DFT results

Calculations on a neutral Se atom on Ge's site in clean Ge(001)-(2×1) under −3.0% biaxial strain (1.20 nm² slab cell) with r²SCAN+rVV10 yield an average Se–host bond length in the topmost atomic layer of 2.54 Å, a mean Se–host bond length d_avg at a site in the second atomic layer of 2.55 Å, an average Se–host bond length, third atomic layer, between dimer rows of 2.63 Å, a mean nearest-neighbour Se–host distance in the third atomic layer, below a dimer row of 2.54 Å, a ⟨d(Se–host)⟩, layer 4, between dimer rows of 2.59 Å and a mean Se-host bond distance (Se in the 6th atomic layer) of 2.58 Å.